Simulation summary

| crystal | case | functional | remark | instantaneous slab kinetic energy (t = 0.5 fs) [eV] | instantaneous slab kinetic energy (t = 2.9 fs) [eV] | instantaneous slab kinetic energy (t = 5.3 fs) [eV] | instantaneous slab kinetic energy (t = 7.8 fs) [eV] | instantaneous slab kinetic energy (t = 10.4 fs) [eV] | instantaneous slab kinetic energy (t = 13.3 fs) [eV] |
|---|---|---|---|---|---|---|---|---|---|
| bare W(100) | one impact of a neutral 15 eV He atom, incident along the normal, on a line that passes 1.36 Å from W at the top and 1.23 Å from W 1.5 Å below the top, slab at 0 K, depths below the host's highest atom, negative above it | r2SCAN molecular dynamics | one trajectory, not a mean | 0.00 | 0.00 | 0.00 | 0.00 | 0.01 | 0.05 |